DFT results

The (10-10) facet of Pd3Ir (space group #164) (4.7 Å thick film) was studied in GGA-PBEsol (remark: doubtful: it includes the strain energy of another functional's geometry), where its surface energy γ equals 1.84 J/m^2.